r2SCAN+U gives lithium manganese orthosilicate (space group Cc) a calculated least direct gap of 3.44 eV. r2SCAN meta-GGA gives CsS₃I (space group R3m) a calculated least direct gap of 0.95 eV. DFT (PBE) predicts that CsKNaSb (space group P-3m1) has an energy of formation of -0.43 eV/atom. r2SCAN meta-GGA predicts that UPtAs (space group P-3m1) has a largest atomic moment of 2.55 μB, a magnetisation of 0.00 T, a size of the spin polarisation at Fermi level of 0.0 % and a lead of parallel spins over the best other order of -16 meV per magnetic atom.